Simulation summary

[SevenNet-l3i5+D3(BJ) (machine-learned potential)] NbO8Sc2Ta [Cm]: bulk modulus B = 161 GPa
[SevenNet-l3i5 (machine-learned potential)] Ge3O8Zr [P2]: bulk modulus B = 199 GPa